- Te3O4 [No. 47]: PBE+D3 cell volume per atom 22.8 Å³/atom
- perovskite mercury titanate [No. 167], +1% strain applied along the [1-100] axis: DFT-PBEsol cell volume per atom 11.4 Å³/atom
- Cs2CdHgCl6 [No. 225]: WC cell volume per atom 28.9 Å³/atom
- cubic Laves phase LuAl2: MACE-MPA-0 (machine-learned potential) cell volume per atom 19.4 Å³/atom